Task: estimate the r2SCAN on r2SCAN+rVV10 geometries result for a free-standing (100) slab of monoclinic (P21/c) Hf0.5Zr0.5O2 with 6 cation layers (Hf/Zr alternating plane by plane, after adsorption of 4 H2O per side per 27 Å² cell) (remark: the same calculation in r2SCAN+rVV10 missed its lab check).
Answer: surface energy (mean of both faces, relative to the crystal and free H2O at 0 K) -0.9 J/m² and energy change from the bare film (per H2O taken up, negative if favorable) -1.158 eV

Task: estimate the r2SCAN on r2SCAN+rVV10 geometries result for a free-standing (110) film of 12 cation layers cut from polar orthorhombic (Pca21) ZrO2 (polar axis c, bare) (remark: not checked against measurements).
Answer: surface energy (mean of both faces) 1.7 J/m², energy relative to the bulk monoclinic (P21/c) phase 370.1 meV per cation, energy of the crystal that it was cut from relative to the bulk monoclinic (P21/c) phase 50.0 meV per cation and magnitude of the difference between its faces' vacuum levels 0.01 eV

Q: What does LDA on r2SCAN+rVV10 geometries give for a free-standing (001) slab of monoclinic (P21/c) HfO2 with 8 cation layers (clean slab) (remark: not checked against measurements)?
A: The surface energy (mean of both faces) is 2.0 J/m², the energy relative to the bulk monoclinic (P21/c) phase is 408.4 meV per cation and the magnitude of the difference between its faces' vacuum levels is 0.01 eV.